Relaxed structures from a DFT study of the gas-phase protolysis Ru(EtCp)(dmpd) + HCOOH → Ru(HCOO)(dmpd) + EtCpH; EtCpH: 1-ethylcyclopentadiene, dmpd: 2,4-dimethylpentadienyl

They can include metastable forms and fragments. Learned potentials proposed many of the starting structures.

The reactants' complex (15 C, 22 H, 2 O and 1 Ru atoms, singlet), relaxed in ωB97X-D3(BJ):
40
pbc="F F F"
Ru 0.605 -0.045 0.282
C 1.195 -1.541 1.714
H 1.908 -2.314 1.404
H 0.365 -1.942 2.297
C 1.784 -0.279 2.051
C 3.287 -0.117 2.085
H 3.673 -0.368 3.087
H 3.598 0.911 1.844
H 3.761 -0.803 1.367
C 0.977 0.894 2.2
H 1.519 1.834 2.343
C -0.405 1.015 1.842
C -1.178 -0.136 1.482
H -2.14 0.083 1.004
H -1.218 -1.005 2.141
C -0.976 2.407 1.688
H -1.487 2.708 2.618
H -1.722 2.426 0.881
H -0.197 3.152 1.465
C -1.98 1.03 -3.419
H -1.337 1.808 -3.862
H -3.03 1.31 -3.6
H -1.786 0.088 -3.956
C -1.705 0.867 -1.921
H -2.361 0.09 -1.502
H -1.931 1.809 -1.395
C -0.275 0.487 -1.653
C 0.812 1.381 -1.408
H 0.726 2.463 -1.306
C 2.015 0.62 -1.302
H 3.011 1.016 -1.104
C 1.68 -0.754 -1.483
H 2.378 -1.591 -1.458
C 0.266 -0.846 -1.706
H -0.297 -1.743 -1.958
O -2.781 -2.267 -0.903
C -2.258 -3.165 -0.292
H -2.702 -4.178 -0.193
O -1.093 -3.11 0.346
H -0.702 -2.198 0.281

The reactants' complex (15 C, 22 H, 2 O and 1 Ru atoms, singlet), relaxed in ωB97X-D3(BJ):
40
pbc="F F F"
Ru -0.306 -0.196 0.03
C -2.056 0.678 -0.856
H -2.805 1.13 -0.194
H -2.502 0.072 -1.646
C -0.913 1.502 -1.12
C -0.859 2.929 -0.621
H 0.174 3.265 -0.441
H -1.427 3.028 0.316
H -1.318 3.606 -1.36
C 0.268 0.957 -1.717
H 1.126 1.632 -1.785
C 0.544 -0.435 -1.918
C -0.479 -1.42 -1.738
H -0.126 -2.456 -1.69
H -1.439 -1.317 -2.246
C 1.978 -0.846 -2.167
H 2.176 -1.827 -1.71
H 2.695 -0.119 -1.756
H 2.163 -0.941 -3.25
C 2.84 1.83 1.054
H 3.556 1.009 1.215
H 2.519 1.793 0.002
H 3.379 2.775 1.218
C 1.639 1.716 1.99
H 0.971 2.582 1.856
H 1.987 1.761 3.038
C 0.83 0.458 1.82
C 1.305 -0.833 1.421
H 2.321 -1.073 1.11
C 0.22 -1.757 1.486
H 0.244 -2.813 1.22
C -0.942 -1.052 1.925
H -1.919 -1.489 2.126
C -0.563 0.32 2.122
H -1.215 1.12 2.474
O -1.868 -4.002 0.361
C -2.916 -3.52 0.011
H -3.851 -4.107 -0.111
O -3.138 -2.241 -0.275
H -2.296 -1.719 -0.193
